Calculated properties

DFT-r2SCAN run on Ga at the Σ3 (112)[1-10] symmetric tilt grain boundary in fcc Al, substituting for Al 1.1 Å from the boundary plane, one solute atom per 0.78 nm² (remark: this method missed its lab check) finished: segregation energy from substitutional solution in bulk aluminum (negative when the solute is bound) = -0.07 eV